Formula	Space group	Theory	Calculated band gap E_g [eV]
CuInSn2O6	Pmm2	PBE+U	0.00